DFT results

bare TiN(100) surface, reaction MoCl5 → MoCl4* + Cl* at a full inhibitor layer of bis(dimethylamino)dimethylsilane (bound by SiMe2(NMe2)2 → SiC4H12N* + C2H6N*; 1.1 per nm²), 1.78 nm² supercell, gas pressure 10 Pa / transition-state theory on r2SCAN+rVV10 (remark: not checked against measurements; from a constrained structure, not a true saddle; other bonds change too; with estimated vibrations) / Arrhenius E_a of the reaction from the adsorbed state at 400 °C 0.11 eV / log10(ν / s⁻¹) of the reaction out of the adsorbed state at 400 °C 13.2 / log10(k/s⁻¹) from the adsorbed state at 400 °C 12.3 / log10(k_rev/s⁻¹) at 400 °C 12.2 / log10 of the site-normalised forward rate (s⁻¹) at 400 °C, reverse step neglected 4.1
underdense amorphous InGaZnO₄ of density 5.53 g/cm³, In atom (neighbours O at 2.01, 2.11, 2.17, 2.19 and 2.20 Å; nearest metal In at 3.13 Å; 2.55 Å from the defect) at interstitial H (charge +1; as a hydroxyl; nearest metals In at 2.5 Å, Zn at 2.6 Å, In at 2.6 Å, Zn at 2.7 Å and Ga at 2.9 Å) / LAK on r2SCAN geometries (remark: such values missed their lab check, which had only other elements; a learned potential made the glass; includes a lasting rearrangement of the glass; the sign means little, as η is near 1) / quadrupole coupling constant C_Q of ¹¹⁵In -326 MHz / quadrupole asymmetry parameter η 0.90
the reaction Al(iPr-amd)(CH3)2* → Al(iPr-amd)(CH3)* + CH3* on Al/Co-terminated CoAl(110), iPr-amd: N,N'-diisopropylacetamidinate / harmonic transition-state theory on RPBE//rev-vdW-DF2 / base-10 logarithm of the per-site reverse rate constant in s⁻¹ at 300 °C and unit coverages -0.6 / log10 of the reactive uptake coefficient per gas-surface collision at T = 300 °C -21.1
amorphous In-Ga-Zn oxide (In:Ga:Zn = 3:2:1), In atom (bonded to 6 O; 2.84 Å from the defect) at interstitial H (charge -1; as a hydroxyl; nearest metals Ga at 2.3 Å, Zn at 2.5 Å, Ga at 2.6 Å, In at 2.8 Å and In at 2.8 Å) / HSE06 on r2SCAN geometries (remark: such values missed their lab check, which had only other elements; a learned potential made the glass; metals trap two of the electrons, and in HSE06 such forms are almost never as stable as charge +1; includes a lasting rearrangement of the glass) / quadrupole coupling constant C_Q of ¹¹⁵In 268 MHz
gaseous CBrI3, name: bromotriiodomethane / CCSD(T)//ωB97X-D3(BJ) (remark: not checked against measurements) / adiabatic ionisation potential (AIP) for forming the rearranged cation 9.06 eV / vertical electron affinity 1.39 eV / adiabatic electron affinity E_ea 1.98 eV / E(neutral) − E(anion) at the anion's equilibrium geometry 2.52 eV
B4 ZnO, pair made of substitutional fluorine on the oxygen site and substitutional nitrogen on the oxygen site (F_O–N_O), charge +1, spin 1/2, about Cs symmetry, nucleus: O with 4 Zn at 1.97 to 1.99 Å, 3.16 Å from the atom with the most spin, mean of 2 alike / r2SCAN on HSE06 geometries / nuclear quadrupole coupling constant of ¹⁷O -0.90 MHz / Voronoi spin population of the atom 0.054 electrons
the gas-phase dissociative electron attachment e⁻ + Sn(SiCl3)Cl3 → Sn(SiCl3)Cl2 + Cl⁻ / B2GP-PLYP-D3(BJ)//ωB97X-D3(BJ) (remark: not checked against measurements) / thermodynamic threshold (T = 0 K) 0.07 eV
vapor-phase reaction of Co(acac)2 with AlH₃ to form CoH(acac) and AlH₂(acac), acac: acetylacetonate / ωB97M-V//ωB97X-D3(BJ) / quantum tunnelling correction factor at 100 °C from the Eckart model for the highest transition state 1 / quantum tunnelling correction factor at 200 °C from the Eckart model for the highest transition state 1 / quantum tunnelling correction factor at 300 °C from the Eckart model for the highest transition state 1 / quantum tunnelling correction factor at 400 °C from the Eckart model for the highest transition state 1
gas-phase dissociation InMe2(OAc)⁻ (rearranged) → InMe(OAc) + CH3⁻ / ωB97M-V//ωB97X-D3(BJ) (remark: not checked against measurements) / dissociation energy (T = 0 K) 2.98 eV
MeSO3H adsorbed on bare monoclinic WO3(001), coverage 0.92 × 10¹⁴ cm⁻², molecular state / r2SCAN+rVV10 (remark: not checked against measurements) / E_ad (negative values indicate attraction to the surface) -1.47 eV
SiOCH model surface of methylated a-SiO₂ (2.8 Si-CH₃/nm², 1.4 OH/nm²), reaction Ru(tmm)(CO)3 → Ru(tmm)(CO)2* + CO (Ru(tmm)(CO)3 = tricarbonyl(trimethylenemethane)ruthenium) at a full inhibitor layer of benzoic acid (bound by PhCOOH + OH* → C7H5O2* + H2O; 0.7 per nm²), 1.45 nm² supercell, gas pressure 10 Pa / transition-state theory on r2SCAN+rVV10 (remark: not checked against measurements; one patch of a glass that a learned potential made; the slab may have a lower form; with estimated vibrations) / log10 k in s⁻¹ for the product desorption step at 250 °C 11.2 / log10 γ (γ = reaction probability per collision) at 250 °C -16.0
aluminum-doped HfO₂ in the polar Pca2_1 phase, Al on 6.25% of cation sites with compensating V_O on 1.56% of O sites, (111) film, +1% biaxial strain, one Hf₃₀Al₂O₆₃ SQS / LDA (remark: not checked against measurements) / average low-frequency dielectric constant at constant strain 23.2 / through-thickness static dielectric constant at fixed strain 24.3 / direction-averaged optical permittivity 5.05 / clamped static relative permittivity along a (long axis) 19.7 / clamped static relative permittivity along b 24.2 / low-frequency dielectric constant along [001], the polar axis, at constant strain 25.6
aqueous SiHF₂-GeH₃ + HF₂⁻ reaction (Si–Ge cleavage, SiGe cluster model), with 3 extra explicit water molecules and 1 M etchant, via an associative route / ωB97M-V/C-PCM//B3LYP-D4 (remark: this method missed its lab check; in ωB97M-V/SMD it lies below a neighboring minimum, so is no barrier from that side) / G_rel of the 1st TS (forming Si–F bond, 25 °C, zero at separated reactants) 22.3 kJ mol⁻¹ / free energy of the H-transfer transition state TS4 relative to the isolated reactants at 25 °C -9.8 kJ mol⁻¹
reaction Ir(cod)* → Ir* + cod* on Al/Ir-terminated IrAl(110), cod: 1,5-cyclooctadiene / harmonic transition-state theory on rev-vdW-DF2 (remark: this method missed its lab check on barriers; a much lower path may exist; DFT didn't follow the whole path) / log10 k_f(200 °C) in s⁻¹ -13.4 / log10 k_f(300 °C) in s⁻¹ -8.9 / log10 k_f(400 °C) in s⁻¹ -5.7 / base-10 logarithm of the per-site reverse rate constant in s⁻¹ at 300 °C and unit coverages 3.1
clean (111) surface of copper, reaction SiH2I2 → SiH2I* + I*, 0.88 nm² supercell, gas pressure 10 Pa / transition-state theory on rev-vdW-DF2//r2SCAN+rVV10 (remark: this method missed its lab check on sticking probabilities; an upper limit; no saddle was found) / log10 γ (γ = reaction probability per collision) at 250 °C 0.0
gaseous FCO, name: fluoroformyl radical / r2SCAN-D4//ωB97X-D3(BJ) (remark: not checked against measurements) / ionization energy without geometry relaxation 11.40 eV / vertical electron affinity 1.05 eV / adiabatic EA with a considerably stretched optimized anion 2.10 eV / vertical detachment energy of the anion (strongly elongated geometry) 3.51 eV
yttrium–iodine neutral-atom pair in isolation, lowest state found, a positive value means I is the positive end of the dipole / scalar-relativistic r2SCAN / dipole moment function μ(R) at R = 1.4 Å 1.05 D / dipole moment function μ(R) at R = 1.5 Å -0.44 D / dipole moment function μ(R) at R = 1.6 Å -1.33 D / dipole moment function μ(R) at R = 1.8 Å -1.94 D / dipole moment function μ(R) at R = 2 Å -1.70 D / dipole moment function μ(R) at R = 2.2 Å -1.44 D
Si-I, pair made of an arsenic substitutional and interstitial nitrogen (As_Si–Nᵢ), charge +1, spin 1/2, about C1 symmetry, nucleus: N with 3 Si at 1.74 to 1.79 Å, part of the defect, 1.74 Å from the atom with the most spin / HSE06 (remark: this charge is never the stable one) / spin-up minus spin-down p occupation in the atom's PAW sphere 0.010 electrons
a-Si₃N₄ surface bearing 4.3 NH₂ groups and 4.3 NH groups per nm², reaction Mo(cht)(CO)3 → Mo(cht)(CO)2* + CO (Mo(cht)(CO)3 = tricarbonyl(cycloheptatriene)molybdenum) at a full inhibitor layer of acetylacetone (enol) (bound by Hacac + NH2* → C5H7O2* + NH3; 3.4 per nm²), less one molecule per cell,, 1.16 nm² surface unit cell / r2SCAN+rVV10 (remark: not checked against measurements; its edge-sharing tetrahedra may be unusually reactive; one patch of a glass that a learned potential made; the separated products may be too high; the slab has a lower form) / reaction energy between isolated reactants and isolated products 1.88 eV
O diffusion along the Σ9 (221)[1-10] symmetric tilt grain boundary in fcc Rh / r²SCAN (remark: this method missed its lab check) / E_segr vs the solute in its ground-state site in bulk Rh (<0 = bound) -0.98 eV
O absorbed interstitially just under the Si-terminated NiSi₂(111) surface, most stable subsurface site within 2.58 Å of the surface, 2.0 O per nm² / BEEF-vdW on rescaled rev-vdW-DF2 geometries (remark: the same calculation in rev-vdW-DF2 missed its lab check on pure metals) / O absorption energy relative to H₂O(g) − H₂(g) (negative if exothermic) 0.95 eV / E − E(O on surface) 0.90 eV
W at the Σ3 (112) coherent twin (symmetric tilt about [1-10]) in bcc Mo, occupying Mo lattice sites, 1.37 solutes per nm² / r2SCAN + Landauer transport (remark: this method missed its lab check on pure metals' clean boundaries; the solute hardly binds there; the solute's site lies off the boundary plane; may not be converged) / segregation-induced change in GB specific resistance 0.007 fΩ m² / areal resistance 0.668 fΩ m² / mean electron reflectivity 44.5 % / Landauer conductance per unit area 0.6663 ×10¹⁵ S/m²
sapphire (Al₂O₃), substitutional magnesium on the aluminum site (Mg_Al), most favourable atomic arrangement for each defect charge / HSE06 (remark: the supercell may bias an open shell's anisotropy; it may have changed its form; not checked against measurements) / (+1/0) charge transition level above the VBM at -2% biaxial strain in the (001) plane 0.215 eV
bilayer of a-ZrO₂ on top of a-Al₂O₃, O atom (bonded to 1 Al at 1.86 Å and 2 Zr at 2.05 to 2.13 Å; 2.9 Å from the defect's centre; 1.6 Å into the amorphous ZrO2 from the interface) at an O vacancy (charge +1; spin moment 1 μB; 3.1 Å into the amorphous ZrO2 from the interface) in a stack / PBEsol ΔSCF on HSE06 geometries (remark: atoms' shifts narrowly missed their lab check; one small model of the interface; includes a wider rearrangement of the stack) / initial-state contribution to the O 1s core-level shift relative to the mean line position inside defect-free amorphous ZrO₂ 0.56 eV / final-state term in ΔE_B(O 1s), taking the interior mean of the defect-free amorphous ZrO₂ as zero 0.35 eV